| crystal | functional | remark | result |
|---|---|---|---|
| Nb3Rh on amorphous Al2O3 | r²SCAN with HSE06 band edges | a learned potential made the glass; doubtful | Schottky barrier Φ_p 4.317 eV |
| Sr2Si(100) covered by MgWO4(010) | r²SCAN+rVV10 | - | work of separation (WoS) 0.91 J/m^2; shortest nearest-neighbor distance across the interface 2.45 Å; interface dipole potential 1.27 eV |
| BaB2O4(11-20)/Nd2O2Se(0001) interface | r²SCAN+rVV10 with HSE06 band edges | 4f levels left out | valence band offset ΔE_v (positive if lower in Nd2O2Se) -3.02 eV; conduction band offset ΔE_c (positive if lower in Nd2O2Se) 0.72 eV |
| amorphous ZrO2 with a HfW overlayer | r²SCAN with HSE06 band edges | a learned potential made the glass; doubtful | Schottky barrier Φ_p 4.215 eV |
| PdSe(001)/CdGeAs2(100) interface | r²SCAN+rVV10 with HSE06 band edges | - | valence band offset ΔE_v (positive if lower in CdGeAs2) -0.43 eV; conduction band offset ΔE_c (positive if lower in CdGeAs2) 0.03 eV |
| InP/amorphous Sr0.9Al0.1O1.05 interface | r²SCAN with hybrid band edges | a learned potential made the glass; this method failed its lab check | conduction-band offset ΔE_c (barrier for electrons) 1.925 eV; valence-band offset ΔE_v (barrier for holes) 1.256 eV |
| Ag/CdS(000-1) interface | r2SCAN meta-GGA | - | interfacial energy 0.65 J/m^2 |
| RhSi on GaP(110) | r²SCAN with HSE06 band edges | this method failed a lab check: a barrier's change between two contacts on one III–V crystal; this method failed a lab check: a barrier's change between two nitrides or other such compounds on Si or Ge | Schottky barrier Φ_n 1.25 eV; Schottky barrier Φ_p 0.99 eV |